Within HSE06+D3(BJ), a sheet of HfTaV2S8 (P2/m) (1 layer) is found to have a magnetic moment per atom of 0.25 μ_B/atom.
orthorhombic Co₅Ag₃ (No. 65) was studied in N12, where its magnetic moment per atom equals 1.01 μ_B/atom.
Within DFT-PBEsol, orthorhombic CeY₂Cd₉ (No. 71) is found to have a magnetic moment per atom of 0.08 μ_B/atom.
Within DFT (LDA), the (001) surface of rutile VO2 (P42/mnm) (7.0 Å film) is found to have a magnetic moment per atom of 0.19 μ_B/atom.
Within BEEF-vdW, the orthorhombic Co₂Pt₆Ni(010) surface (No. 69) (film 5.6 angstroms in thickness) is found to have a magnetic moment per atom of 0.83 μ_B/atom.
A (100)-oriented film of Sr₂CoPtO₆ (thickness of about 8 Å, with substitution of the outermost O by Se) was studied in DFT-HSE06, where its magnetic moment per atom equals 0.37 μ_B/atom.
the rhombohedral KSmS₂(112̄0) surface (No. 166) (film 4.1 angstroms in thickness) was studied in DFT-HSE06, where its magnetic moment per atom equals 1.25 μ_B/atom.
Within DFT-r2SCAN, InCo3N (Pm-3m) is found to have a magnetic moment per atom of 0.66 μ_B/atom.
A (100)-oriented film of La₃B₂N₄ (thickness of about 7 Å, with substitution of the outermost La by Ce) was studied in DFT-r2SCAN, where its magnetic moment per atom equals 0.04 μ_B/atom.
Within WC, tetragonal Ti₃Co₅Al₂ (No. 123) is found to have a magnetic moment per atom of 0.17 μ_B/atom.
Within r2SCAN+rVV10, the orthorhombic TlFeBr₃(001) surface (No. 62) (film 22.6 angstroms in thickness) is found to have a magnetic moment per atom of 0.80 μ_B/atom.
the tetragonal Zr₃Fe(110) surface (No. 123) (film 9.0 angstroms in thickness) was studied in DFT-r2SCAN (remark: doubtful), where its magnetic moment per atom equals 0.18 μ_B/atom.
the cubic MgNbCo₂(110) surface (No. 225) (film 4.2 angstroms in thickness) was studied in rVV10+SOC, where its magnetic moment per atom equals 0.00 μ_B/atom.
the orthorhombic Co₃Ni(100) surface (No. 59) (film 6.0 angstroms in thickness) was studied in HSE12s (remark: doubtful: the cells may be in different spin or electronic states, so their differences needn't come from the stated change), where its magnetic moment per atom equals 1.81 μ_B/atom.
Within DFT-HSE06, the tetragonal Co₂Cu₂Al(001) surface (No. 139) (film 21.3 angstroms in thickness) is found to have a magnetic moment per atom of 0.61 μ_B/atom.
Within DFT-r2SCAN, triclinic CuNi₃V₄O₁₄ (No. 1) is found to have a magnetic moment per atom of 0.32 μ_B/atom.
Within DFT-HSE06, a (100)-oriented film of CaVO₃ (thickness of about 8 Å, with substitution of the outermost O by S) is found to have a magnetic moment per atom of 0.20 μ_B/atom.
Within r2SCAN+rVV10, tetragonal Mn₂Hg₅ (No. 127) is found to have a magnetic moment per atom of 1.19 μ_B/atom.
the rhombohedral LaFe(112̄0) surface (No. 166) (film 3.9 angstroms in thickness) was studied in DFT-PBEsol, where its magnetic moment per atom equals 0.35 μ_B/atom.
the orthorhombic Rh₄Ni(001) surface (No. 71) (film 6.6 angstroms in thickness) was studied in DFT-r2SCAN (remark: doubtful), where its magnetic moment per atom equals 0.94 μ_B/atom.
Within DFT-PBEsol, a (112̄0)-oriented film of LiCrSe₂ (film thickness ~7 Å, {110}-oriented with respect to the parent cubic axes) is found to have a magnetic moment per atom of 0.75 μ_B/atom.
Within rMS-RPBEl, the (101) surface of CaFe2Si2 (I4/mmm) (10.8 Å film) is found to have a magnetic moment per atom of 0.77 μ_B/atom.
Within DFT (LDA), the trigonal PdNi₅(101̄0) surface (No. 164) (film 8.8 angstroms in thickness) is found to have a magnetic moment per atom of 0.60 μ_B/atom.
Within DFT (LDA), the (110) surface of Zr2TaFe (P4mm) (4.4 Å film) is found to have a magnetic moment per atom of 0.00 μ_B/atom.
tetragonal Co₂Pt₂NiAl (No. 99) was studied in DFT-PBEsol, where its magnetic moment per atom equals 0.51 μ_B/atom.
The (010) surface of RuCrO4 (Cmmm) (9.6 Å film) was studied in DFT-PBEsol (remark: doubtful), where its magnetic moment per atom equals 0.39 μ_B/atom.
tetragonal IrRhCoAl₃ (No. 99) was studied in DFT-HSE06, where its magnetic moment per atom equals 0.14 μ_B/atom.
Within DFT (LDA), the orthorhombic Co₅CuAl₆(010) surface (No. 65) (film 18.2 angstroms in thickness) is found to have a magnetic moment per atom of 0.00 μ_B/atom.
The (110) surface of MnAl (Pm-3m) (10.3 Å film) was studied in DFT-r2SCAN, where its magnetic moment per atom equals 1.72 μ_B/atom.
Within DFT-PBEsol, the orthorhombic RuNi₄(010) surface (No. 71) (film 5.3 angstroms in thickness) is found to have a magnetic moment per atom of 0.38 μ_B/atom.
tetragonal Rb₂MoCl₄Br₂ (No. 139) was studied in DFT-r2SCAN, where its magnetic moment per atom equals 0.22 μ_B/atom.
the tetragonal EuFCl(100) surface (No. 129) (film 6.0 angstroms in thickness) was studied in HSEsol, where its magnetic moment per atom equals 2.33 μ_B/atom.